Within r2SCAN+rVV10, H₁₄N₁₁O₁₀Si₆₅ glass (2.040 g/cc) (remark: a learned potential made the glass) is found to have a Young's modulus E of 80.325 GPa, an average bond length of 2.148 Å, a formation energy relative to the pure elements of -0.410 eV per atom and a pressure (−Tr(σ)/3) of -1.970 GPa.